First-principles data

formula & space group & system & theory & remark & result \\
\hline
In2Te2S & Imm2 & - & r2SCAN+rVV10 and r2SCAN & - & 44 component of the elastic stiffness tensor in Voigt notation 15.5 GPa; 55 component of the elastic stiffness tensor in Voigt notation 19.4 GPa; 66 component of the elastic stiffness tensor in Voigt notation 7.1 GPa \\
ZnScAlS4 & Imma & T/K = 600 & DFT-r2SCAN & - & lattice thermal conductivity along the a axis within a single 100 nm grain 2.5 W m⁻¹ K⁻¹; κL along b in a single 100 nm grain 2.5 W m⁻¹ K⁻¹; lattice contribution to the thermal conductivity along c within one grain of size 100 nm 2.3 W m⁻¹ K⁻¹ \\
NbO2 & P21/c & - & r2SCAN + spin-orbit coupling & The undoped crystal's own electrons and holes change the coefficient by 10 μV/K or more up to 10¹⁹ per cm³ at 600 K and up to 10²⁰ at 900 K, and the second set's often at heavier doping and lower temperature too. Those values, of which some even have their sign reversed, hang on the gap, and on giving electrons and holes the same relaxation time. r2SCAN usually makes a gap too narrow. HSE06 gives these bands a gap of 1.16 eV & intrinsic thermopower at 300 K with a scattering rate proportional to the density of states -631 μV/K; intrinsic thermopower at 600 K with a scattering rate proportional to the density of states -359 μV/K; intrinsic thermopower at 900 K with a scattering rate proportional to the density of states -266 μV/K \\
CaSc2O4 & Cmcm & - & DFT-r2SCAN & - & rms atomic displacement of calcium per Cartesian direction at 0 K 0.047 angstrom; rms atomic displacement of scandium per Cartesian direction at 0 K 0.040 angstrom; rms atomic displacement of oxygen per Cartesian direction at 0 K 0.054 angstrom \\